Calculated properties

| crystal | space group | case | method | mean density of states in a window of roughly ±0.4 eV centred on E_F [states/eV per atom] |
|---|---|---|---|---|
| CaPtCuGa2 | No. 119 | neutral antisite Cu on the Ga sublattice, 25-atom supercell | DFT-PBEsol | 0.482 |
| Ca5AuZn4 | No. 123 | - | MVS | 0.595 |